Simulation summary

With HSE06, we obtain for amorphous indium gallium oxide (In:Ga = 2:1 in atomic ratio) with interstitial hydrogen (number of atoms: 180, sample index: 3, Fermi level: CBM, reference: ½H<sub>2</sub>) (remark: a learned potential made the glass; the activation energy is too high, to judge by measurements) a sum of the lowest formation energy and the long-range migration barrier, charge +1 of -0.07 eV.
Calculations on hydrogen interstitial (H_i) in a-In-Ga-Zn-O with In:Ga:Zn = 2:2:1 (number of atoms: 168, sample index: 7, Fermi level: CBM, reference: ½H<sub>2</sub>) with HISS (remark: a learned potential made the glass; the activation energy is too high, to judge by measurements) yield a sum of the lowest formation energy and the long-range migration barrier, charge +1 of 0.53 eV.
With r²SCAN, we obtain for interstitial H in amorphous In-W oxide (In:W = 5:1) (165-atom sample no. 2, Fermi level at the conduction band minimum, against ½H2) (remark: a learned potential made the glass; the activation energy is too high, to judge by measurements on In-Ga-Zn oxides) a sum of the lowest formation energy and the long-range migration barrier, charge +1 of 0.49 eV.
Calculations on interstitial H in amorphous In-Ga-Zn oxide (In:Ga:Zn = 2:1:3) (mean over samples, Fermi level at the conduction band minimum, against ½H2) with HSE06 (remark: a learned potential made the glass; the activation energy is too high, to judge by measurements) yield a sum of the lowest formation energy and the long-range migration barrier, charge +1 of 0.07 eV.
With DD-PBE0, we obtain for hydrogen interstitial (H_i) in a-In-Sn-Zn-O with In:Sn:Zn = 4:1:1 (number of atoms: 150, sample index: 3, Fermi level: CBM, reference: ½H<sub>2</sub>) (remark: a learned potential made the glass; the activation energy is too high, to judge by measurements on In-Ga-Zn oxides) a sum of the lowest formation energy and the long-range migration barrier, charge +1 of -0.06 eV.
Calculations on interstitial H in amorphous In-Ge oxide (In:Ge = 5:1) (155-atom sample no. 2, Fermi level at the conduction band minimum, against ½H2) with HSE06 (remark: a learned potential made the glass; the activation energy is too high, to judge by measurements on In-Ga-Zn oxides; corrected for the glass's own relaxation) yield a sum of the lowest formation energy and the long-range migration barrier, charge +1 of -0.42 eV.
With HSE06 (relaxed in HSE06), we obtain for amorphous indium gallium oxide (In:Ga = 1:2 in atomic ratio) with interstitial hydrogen (number of atoms: 180, sample index: 1, Fermi level: CBM, reference: ½H<sub>2</sub>) (remark: a learned potential made the glass; the activation energy is too high, to judge by measurements) a sum of the lowest formation energy and the long-range migration barrier, charge +1 of 0.55 eV.
With HISS, we obtain for interstitial H in amorphous In-Ga-Zn oxide (In:Ga:Zn = 4:1:1) (174-atom sample no. 6, Fermi level at the conduction band minimum, against ½H2) (remark: a learned potential made the glass; the activation energy is too high, to judge by measurements) a sum of the lowest formation energy and the long-range migration barrier, charge +1 of 0.24 eV.